First-principles data

We ran harmonic transition-state theory on rev-vdW-DF2 on the reaction CH3NC(C)O* → CH3NCO* + C* on Ru(10-11) (remark: this method missed its lab check on barriers) and found that its log₁₀ of the forward rate constant kf (s⁻¹) at 200 °C is 6.9, its log₁₀ of the forward rate constant kf (s⁻¹) at 300 °C is 8.0, its log₁₀ of the forward rate constant kf (s⁻¹) at 400 °C is 8.8 and its log10 of the reverse rate coefficient in s⁻¹ per surface site at 300 °C, for unit coverages of the reacting species is 1.5.
When the reaction H2* → 2 H* on Mo(110) precovered with 1.1 PhEt per nm² (1.75 nm² cell, PhEt: ethylbenzene) is calculated with harmonic transition-state theory on r2SCAN+rVV10//rev-vdW-DF2 (remark: the same calculation in rev-vdW-DF2 missed its lab check on clean surfaces' barriers; it may split as it lands), the log₁₀ of the forward rate constant kf (s⁻¹) at 200 °C is 13.0, the log₁₀ of the forward rate constant kf (s⁻¹) at 300 °C is 13.1 and the log₁₀ of the forward rate constant kf (s⁻¹) at 400 °C is 13.1.